Mn₃Ni₂Cu [P3m1] was studied in DFT-PBEsol, where its density of electronic states g(E) within roughly 0.2 eV on either side of the Fermi level equals 1.299 states/eV per atom, its spin polarization near the Fermi level equals -5.57 % and its maximum site-projected spin moment equals 0.284 μ_B. Within DFT-PBEsol, Ag₃In₂ [C2/m] (remark: without LO-TO splitting) is found to have an ω_max(Γ) of 190 cm^-1. Hg₂Cd₆S₇Se [P3m1] was studied in SCAN+rVV10, where its calculated Eg equals 0.56 eV. Within PET-OMat-S (machine-learned potential), AlW₄ [I4/m] is found to have a single-crystal elastic constant C44 of 140.7 GPa, a Poisson's ratio from the Hill-averaged bulk and shear moduli of 0.309, a polycrystalline longitudinal sound velocity of 4.987 km/s, a polycrystalline shear wave velocity of 2.622 km/s and an elastic Debye temperature θD of 347.1 K. RuCu3Al6 [P3m1] was studied in DFT-r2SCAN, where its density of electronic states g(E) within roughly 0.2 eV on either side of the Fermi level equals 0.194 states/eV per atom, its arithmetic mean of the Voigt and Reuss shear moduli equals 85.10 GPa, its aggregate Young's modulus Y (VRH) equals 208.4 GPa, its single-crystal elastic constant C11 equals 237.9 GPa, its single-crystal elastic constant C12 equals 81.40 GPa and its single-crystal elastic constant C13 equals 49.45 GPa. Within PET-OMat-S (machine-learned potential), Hf₂VSi₂ [P4/mbm] is found to have a V/N of 16.6 Å³ per atom. In₄BAs₃Sb₂ [R3m] ((112̄0) plane strained biaxially by +1%) was studied in BEEF-vdW, where its calculated Eg equals 0.00 eV. Within rev-vdW-DF2, HfZrPdS₆ [P1] is found to have a V/N of 20.2 Å³ per atom. NaLiSc2S4 [P3m1] (at 16 GPa) was studied in DFT-HSE06, where its (V − V0)/V0 equals -17.11 %. Within OFR2, CsDyO₂ [R3̄m] (remark: doubtful: the average over energy may be far from the value at the Fermi level itself, and can even change the other way) is found to have a density of electronic states g(E) within roughly 0.2 eV on either side of the Fermi level of 1.090 states/eV per atom. Ta2NbAl5 [I4/mmm] was studied in DFT-r2SCAN, where its bulk modulus equals 149 GPa. Within DFT-PBEsol, YAg [Cmcm] is found to have a density of electronic states g(E) within roughly 0.2 eV on either side of the Fermi level of 0.907 states/eV per atom and a mean Fermi speed of 3.113 10⁵ m/s.